Within r2SCAN+rVV10 on rescaled rev-vdW-DF2 geometries, substitutional Ge at the Al site 2.1 Å below the Al/Ru-terminated RuAl(110) surface (remark: the same calculation in rev-vdW-DF2 missed its lab check on pure metals; the slab may have a lower magnetic state) is found to have a substitution energy (Ge taken from solid Ge, Al returned to solid Al) of 0.52 eV and a segregation energy (from the like site 4.2 Å deep, negative if this site is favored) of 0.05 eV.
Within RPBE on rescaled rev-vdW-DF2 geometries, Ti in place of one Rh atom 2.3 Å below the Al/Rh-terminated RhAl(110) surface (remark: the same calculation in rev-vdW-DF2 missed its lab check on pure metals) is found to have a substitution energy (Ti taken from solid Ti, Rh returned to solid Rh) of 1.50 eV and a segregation energy (from the like site 4.3 Å deep, negative if this site is favored) of -0.82 eV.
silver substituting for a single silicon atom 3.5 Å beneath the nickel-terminated (100) surface of delta-Ni2Si (axes chosen so that b < a < c) was studied in r2SCAN+rVV10 on rescaled rev-vdW-DF2 geometries (remark: the same calculation in rev-vdW-DF2 missed its lab check on pure metals; the clean slab may be magnetic), where its substitution energy (Ag taken from solid Ag, Si returned to solid Si) equals 3.07 eV.
Within RPBE on r2SCAN geometries, Ta-site La in amorphous TaN (mean across local environments, one per site) (remark: not checked against measurements; a learned potential made the glass) is found to have a substitution energy (against bulk La and bulk Ta) of 0.87 eV.
Within r2SCAN+rVV10 on rescaled rev-vdW-DF2 geometries, Ag in place of one Co atom in the top plane of the ferromagnetic Co(0001) surface (remark: the same calculation in rev-vdW-DF2 missed its lab check on pure metals) is found to have a substitution energy (Ag taken from solid Ag, Co returned to ferromagnetic solid Co) of 0.48 eV and a segregation energy (from the like site 4.0 Å deep, negative if this site is favored) of -1.25 eV.
Sn in place of one Co atom 2.1 Å below the Al/Co-terminated CoAl(110) surface was studied in rev-vdW-DF2 (remark: this method missed its lab check on pure metals; metastable, as a structure with a displaced host atom lies over 1 eV lower), where its substitution energy (Sn taken from solid α-Sn, Co returned to ferromagnetic solid Co) equals 2.71 eV and its segregation energy (from the like site 4.1 Å deep, negative if this site is favored) equals -1.28 eV.
Within BEEF-vdW on rescaled rev-vdW-DF2 geometries, Pt in place of one Ru atom in the top plane of the Ru(0001) surface (remark: the same calculation in rev-vdW-DF2 missed its lab check on pure metals) is found to have a substitution energy (Pt taken from solid Pt, Ru returned to solid Ru) of -0.63 eV and a segregation energy (from the like site 4.2 Å deep, negative if this site is favored) of -0.61 eV.
a substitutional Zn atom in the top layer of Cu(111) was studied in BEEF-vdW on rescaled rev-vdW-DF2 geometries (remark: the same calculation in rev-vdW-DF2 missed its lab check on pure metals), where its substitution energy (Zn taken from solid Zn, Cu returned to solid Cu) equals -0.42 eV and its segregation energy (from the like site 4.1 Å deep, negative if this site is favored) equals -0.21 eV.
one Ta atom filling a monovacancy 4.4 Å beneath the W(110) surface was studied in rev-vdW-DF2 (remark: this method missed its lab check on pure metals), where its substitution energy (Ta taken from solid Ta, W returned to solid W) equals -0.49 eV.
Within BEEF-vdW on rescaled rev-vdW-DF2 geometries, W in place of one Ta atom 4.6 Å below the Ta(110) surface (remark: the same calculation in rev-vdW-DF2 missed its lab check on pure metals) is found to have a substitution energy (W taken from solid W, Ta returned to solid Ta) of -0.20 eV.
Si-terminated TaSi2(10-12) with one Si atom in the surface plane replaced by Ag was studied in r2SCAN+rVV10 on rescaled rev-vdW-DF2 geometries (remark: the same calculation in rev-vdW-DF2 missed its lab check on pure metals), where its substitution energy (Ag taken from solid Ag, Si returned to solid Si) equals 1.79 eV and its segregation energy (from the like site 4.2 Å deep, negative if this site is favored) equals -0.73 eV.
Within r2SCAN+rVV10 on rescaled rev-vdW-DF2 geometries, the CoSi2(111) slab with one Rh atom substituted at the Co site 0.7 Å below its Si-terminated surface (remark: the same calculation in rev-vdW-DF2 missed its lab check on pure metals; the thin clean slab is slightly more stable with its upper planes slid) is found to have a substitution energy (Rh taken from solid Rh, Co returned to ferromagnetic solid Co) of -0.56 eV and a segregation energy (from the like site 3.8 Å deep, negative if this site is favored) of -0.40 eV.
Within rev-vdW-DF2, Ga in place of one Co atom 0.9 Å below the Co/Si-terminated CoSi(100) surface (Ga relaxes off the site) (remark: this method missed its lab check on pure metals; the clean slab may be magnetic) is found to have a substitution energy (Ga taken from gaseous GaH3 minus 3/2 H2, Co returned to ferromagnetic solid Co) of -0.81 eV.
Within BEEF-vdW on rescaled rev-vdW-DF2 geometries, the hexagonal MoSi2(10-11) surface (Si-terminated) containing one Ru-on-Mo point defect at a depth of 4.6 Å (remark: the same calculation in rev-vdW-DF2 missed its lab check on pure metals) is found to have a substitution energy (Ru taken from solid Ru, Mo returned to solid Mo) of 0.16 eV.
Within rev-vdW-DF2, the Mo3Si(110) slab with one S atom substituted at the Mo site 4.1 Å below its Si-terminated surface (remark: this method missed its lab check on pure metals) is found to have a substitution energy (S taken from gaseous H2S minus H2, Mo returned to solid Mo) of 1.52 eV.
Cl in place of one Si atom 4.9 Å below the Ni/Si-terminated NiSi(111) surface (axes b < a < c) was studied in BEEF-vdW on rescaled rev-vdW-DF2 geometries (remark: the same calculation in rev-vdW-DF2 missed its lab check on pure metals), where its substitution energy (Cl taken from gaseous HCl minus ½ H2, Si returned to solid Si) equals 3.13 eV.
a single F-for-Ir substitution 2.3 Å under the mixed Al–Ir termination of IrAl(110) (fluorine relaxes away from the ideal site) was studied in BEEF-vdW on rescaled rev-vdW-DF2 geometries (remark: the same calculation in rev-vdW-DF2 missed its lab check on pure metals), where its substitution energy (F taken from gaseous HF minus ½ H2, Ir returned to solid Ir) equals 2.36 eV and its segregation energy (from the like site 4.4 Å deep, negative if this site is favored) equals -0.53 eV.
P in place of one Mo atom 2.1 Å below the Mo(110) surface was studied in r2SCAN+rVV10 on rescaled rev-vdW-DF2 geometries (remark: the same calculation in rev-vdW-DF2 missed its lab check on pure metals), where its substitution energy (P taken from gaseous PH3 minus 3/2 H2, Mo returned to solid Mo) equals 0.09 eV and its segregation energy (from the like site 4.4 Å deep, negative if this site is favored) equals 0.10 eV.
I in place of one Si atom 4.4 Å below the Si-terminated C54-TiSi2(111) surface (axes a < b < c) was studied in rev-vdW-DF2 (remark: this method missed its lab check on pure metals; the clean surface is partly reconstructed), where its substitution energy (I taken from gaseous HI minus ½ H2, Si returned to solid Si) equals 2.40 eV.
W in place of one Al atom 2.1 Å below the Al/Ni-terminated NiAl(110) surface was studied in r2SCAN+rVV10 on rescaled rev-vdW-DF2 geometries (remark: the same calculation in rev-vdW-DF2 missed its lab check on pure metals), where its substitution energy (W taken from solid W, Al returned to solid Al) equals 2.16 eV and its segregation energy (from the like site 4.2 Å deep, negative if this site is favored) equals -0.44 eV.
a substitutional Zn atom in the top layer of Rh(110) was studied in r2SCAN+rVV10 on rescaled rev-vdW-DF2 geometries (remark: the same calculation in rev-vdW-DF2 missed its lab check on pure metals), where its substitution energy (Zn taken from solid Zn, Rh returned to solid Rh) equals -1.41 eV and its segregation energy (from the like site 5.2 Å deep, negative if this site is favored) equals -0.79 eV.
a single Ru_Al defect 5.4 Å beneath the Al-terminated Al3Ti(110) surface was studied in BEEF-vdW on rescaled rev-vdW-DF2 geometries (remark: the same calculation in rev-vdW-DF2 missed its lab check on pure metals), where its substitution energy (Ru taken from solid Ru, Al returned to solid Al) equals 0.30 eV.
Ti in place of one Sc atom 4.9 Å below the Al/Sc-terminated Al3Sc(111) surface was studied in RPBE on rescaled rev-vdW-DF2 geometries (remark: the same calculation in rev-vdW-DF2 missed its lab check on pure metals), where its substitution energy (Ti taken from solid Ti, Sc returned to solid Sc) equals 0.25 eV.
Within rev-vdW-DF2, S in place of one Al atom in the top plane of the Al-terminated γ-TiAl(110) surface (indices of the four-atom cell) (remark: this method missed its lab check on pure metals) is found to have a substitution energy (S taken from gaseous H2S minus H2, Al returned to solid Al) of -1.55 eV and a segregation energy (from the like site 5.5 Å deep, negative if this site is favored) of -1.64 eV.
Within BEEF-vdW on rescaled rev-vdW-DF2 geometries, Si-terminated IrSi(011) with one Si atom in the surface plane replaced by Ta (axes chosen so that b < a < c) (remark: the same calculation in rev-vdW-DF2 missed its lab check on pure metals) is found to have a substitution energy (Ta taken from solid Ta, Si returned to solid Si) of 1.43 eV.
Within RPBE on rescaled rev-vdW-DF2 geometries, the NiSi2(111) slab with one W atom substituted at the Ni site 3.8 Å below its Si-terminated surface (remark: the same calculation in rev-vdW-DF2 missed its lab check on pure metals) is found to have a substitution energy (W taken from solid W, Ni returned to ferromagnetic solid Ni) of 2.25 eV.
Ru substituting for one Ir atom 0.7 Å beneath the stepped Ir(211) surface was studied in r2SCAN+rVV10 on rescaled rev-vdW-DF2 geometries (remark: the same calculation in rev-vdW-DF2 missed its lab check on pure metals), where its substitution energy (Ru taken from solid Ru, Ir returned to solid Ir) equals 0.04 eV and its segregation energy (from the like site 4.6 Å deep, negative if this site is favored) equals 0.23 eV.
substitutional B on one Al site 4.7 Å below the Al-terminated θ-CuAl2(001) surface (boron relaxes away from the ideal site) was studied in RPBE on rescaled rev-vdW-DF2 geometries (remark: the same calculation in rev-vdW-DF2 missed its lab check on pure metals; run without spin, though it may be magnetic), where its substitution energy (B taken from gaseous BH3 minus 3/2 H2, Al returned to solid Al) equals 1.09 eV.
Mg in place of one Si atom in the top plane of the Si-terminated NbSi2(10-12) surface was studied in BEEF-vdW on rescaled rev-vdW-DF2 geometries (remark: the same calculation in rev-vdW-DF2 missed its lab check on pure metals), where its substitution energy (Mg taken from solid Mg, Si returned to solid Si) equals 1.01 eV and its segregation energy (from the like site 4.1 Å deep, negative if this site is favored) equals -0.64 eV.
Ru-site Al in amorphous Ru50Ti50 (mean across local environments, one per site) was studied in DFT-r2SCAN (remark: not checked against measurements; a learned potential made the glass), where its substitution energy (against bulk Al and bulk Ru) equals -0.44 eV.
the PtSi(011) slab with one C atom substituted at the Pt site 1.0 Å below its Si-terminated surface (lattice parameters b < a < c, C moves off the lattice site on relaxation) was studied in BEEF-vdW on rescaled rev-vdW-DF2 geometries (remark: the same calculation in rev-vdW-DF2 missed its lab check on pure metals), where its substitution energy (C taken from gaseous CH4 minus 2 H2, Pt returned to solid Pt) equals 3.96 eV and its segregation energy (from the like site 4.0 Å deep, negative if this site is favored) equals 0.02 eV.
a single C-for-Rh substitution 3.3 Å deep in Si-terminated RhSi(011) (MnP prototype) (lattice parameters b < a < c, C moves off the lattice site on relaxation) was studied in r2SCAN+rVV10 on rescaled rev-vdW-DF2 geometries (remark: the same calculation in rev-vdW-DF2 missed its lab check on pure metals; a whole plane shifted sideways, so it may depend on the slab's size), where its substitution energy (C taken from gaseous CH4 minus 2 H2, Rh returned to solid Rh) equals 5.23 eV.